Simulation summary

MgZn8 [I4/mmm] by PET-OMat-S (machine-learned potential) → frequency of the lowest Γ-point optical mode (negative values denote imaginary frequencies) 65.56 cm-1